Crystal; Space group; System; Theory; Remark; Result
CsKAl2F8; P-4m2; 2 + 2 superlattice; PET-MAD-S 1.6 (machine-learned potential); -; mean atomic volume 17.4 Å³/atom
monoclinic ScAlIn2N4; No. 13; 2 + 2 superlattice; PET-OMat-S (machine-learned potential); -; compression modulus 180 GPa
tetragonal Ni4GaGeAl2; No. 123; 2 + 2 superlattice; PBE; -; "ρ_calc 7.270 g/cc; average nearest-neighbor distance 2.507 angstrom; lattice parameter a 4.067 angstrom; c 11.90 angstrom; mean nearest-neighbour (NN) distance of gallium for a coordination number of 8 2.524 angstrom; mean nearest-neighbour (NN) distance of germanium for a coordination number of 8 2.516 angstrom"
trigonal K2PtC2; No. 164; -; r²SCAN; doubtful; hole effective mass (harmonic mean over directions) 0.471 m0
trigonal CdZn3S2Te2; No. 156; -; r²SCAN; -; formation energy -0.64 eV atom⁻¹
rhombohedral Cd2Zn2TeSe2S; No. 160; 2 + 2 superlattice; SevenNet-l3i5+D3(BJ) (machine-learned potential); -; formation energy -0.55 eV atom⁻¹
InGaSb2; P3m1; 1 + 1 superlattice; r²SCAN; -; "ρ_calc 5.543 g/cc; average nearest-neighbor distance 2.710 angstrom; lattice parameter a 4.474 angstrom; c 7.398 angstrom; mean nearest-neighbour (NN) distance of indium for a coordination number of 4 2.801 angstrom; mean nearest-neighbour (NN) distance of gallium for a coordination number of 4 2.704 angstrom"
monoclinic Ta2MoWCN; No. 6; 1 + 1 superlattice; r²SCAN; -; "ρ_calc 14.22 g/cc; average nearest-neighbor distance 2.135 angstrom; lattice parameter a 4.756 angstrom; b-axis length 3.069 angstrom; c 5.343 angstrom; conventional unit cell angle β 90.03 °"